Computed values

Formula	Symmetry	Case	Functional	Remark	Result
Ti2PtCuAl4	Amm2	-	r2SCAN+SOC	-	density of states within about 0.2 eV of the Fermi energy 0.679 states/eV per atom
MgCd2ZnTe4	Amm2	-	PET-OMat-S (machine-learned potential)	-	cell volume per atom 34.1 A^3/atom
KLiO	F-43m	-	HISS	-	theoretical smallest direct gap 4.903 eV
La2Rh	R-3m	-1.6% biaxial strain in the (0001) plane	DFT-PBEsol	-	lowest optical phonon frequency at Γ (imaginary shown as negative) 67.55 cm⁻¹
MoWTe4	P-6m2	(1+1) SL	PBEsol+DMFT	-	largest paramagnetic-state d-shell local moment at long times 0.000 μ_B; largest equal-time local magnetic moment of any d shell 1.784 μ_B
InAl2N3	Imm2	-	DFT (r2SCAN)	-	mass density 4.899 g/cm³; ⟨dNN⟩ 1.927 Å; lattice parameter along the a axis 3.212 Å; unit-cell edge length b 9.716 Å; c 4.579 Å; mean N-site bond distance (CN = 4) 1.985 Å
LaPt2Cd2	I4/mmm	-	DFT (r2SCAN)	-	mass density 11.40 g/cm³; ⟨dNN⟩ 2.822 Å; lattice parameter along the a axis 4.111 Å; c 13.00 Å; mean Cd-site bond distance (CN = 4) 2.819 Å
CoNi8	I4/mmm	-	DFT (LDA)	doubtful: it includes the strain energy of another functional's geometry	ΔEf 0.00 eV/atom